Computed values

crystal & space group & method & result \\
\hline
monoclinic NaSr₂AlP₃ & C2/m & r2SCAN meta-GGA & u_rms(Al) along a at 298 K 0.088 Å; rms vibrational amplitude of Al in the b direction at 298 K 0.087 Å; rms thermal displacement of Al atoms parallel to c at 298 K 0.094 Å; u_rms(P) along a at 298 K 0.095 Å; rms vibrational amplitude of P in the b direction at 298 K 0.097 Å; rms thermal displacement of P atoms parallel to c at 298 K 0.095 Å \\
rhombohedral CaSnS₃ & R3̄ & r2SCAN meta-GGA & rms thermal displacement of Ca atoms parallel to c at 298 K 0.112 Å; square root of the mean-square displacement (MSD) of Ca along an axis normal to c at 298 K 0.106 Å; rms thermal displacement of Sn atoms parallel to c at 298 K 0.100 Å; square root of the mean-square displacement (MSD) of Sn along an axis normal to c at 298 K 0.089 Å; rms thermal displacement of S atoms parallel to c at 298 K 0.106 Å; square root of the mean-square displacement (MSD) of S along an axis normal to c at 298 K 0.103 Å \\